Formula, Space group, Case, Method, Remark, Result
B2 lithium auride, -, -, PBE, -, density of states N(E) averaged over approximately EF ± 0.2 eV 0.244 states/eV per atom; average Fermi velocity 11.09 10⁵ m/s
TlGaAs2, "P4/mmm, no. 123", -, PBEsol, -, density of states N(E) averaged over approximately EF ± 0.2 eV 0.386 states/eV per atom; average Fermi velocity 8.761 10⁵ m/s
AgTiCo6C2, "P4/mmm, no. 123", -, r²SCAN, -, density of states N(E) averaged over approximately EF ± 0.2 eV 0.451 states/eV per atom; spin polarization near the Fermi level -18.09 %; largest local magnetic moment (spin contribution) 1.581 Bohr magnetons
iridium oxide (IrO2), "P4_2/mnm, no. 136", -, revTPSS, -, density of states N(E) averaged over approximately EF ± 0.2 eV 0.467 states/eV per atom
AlB2-type hafnium diboride, "P6/mmm, no. 191", [0001] axis strained uniaxially by +1.6%, LDA (VWN), -, density of states N(E) averaged over approximately EF ± 0.2 eV 0.101 states/eV per atom
PbSi3C3Sn, "P3m1, no. 156", -, LDA, -, density of states N(E) averaged over approximately EF ± 0.2 eV 0.237 states/eV per atom
RuNbN2, "P4/mmm, no. 123", at the lattice parameters of TaNbN2, PBE, -, density of states N(E) averaged over approximately EF ± 0.2 eV 0.590 states/eV per atom; average Fermi velocity 3.787 10⁵ m/s
NiCu, "Pm-3m, no. 221", -, PBEsol, doubtful, density of states N(E) averaged over approximately EF ± 0.2 eV 1.194 states/eV per atom; spin polarization near the Fermi level -53.67 %